Simulation summary

initially bare α-quartz SiO2(0001), closed by siloxane bridges, then modified (added HF: 0.7 per nm²), recoil ejection of SiF from the surface, kick along the outward normal to the group SiF as a whole, which has 3 Si-O bonds to the surface and whose Si lies 1.52 Å below the highest atom, 1.44 nm² cell at 0 K, one trajectory after a recoil of 23.94 eV
functional: r2SCAN molecular dynamics
magnetic moment enclosed by the atom-centred spheres of the SiF at a simulation time of 58.77 fs: 0.01 μ_B
magnetic moment enclosed by the atom-centred spheres of the SiF at a simulation time of 71.03 fs: 0.15 μ_B
magnetic moment enclosed by the atom-centred spheres of the SiF at a simulation time of 84.41 fs: 0.19 μ_B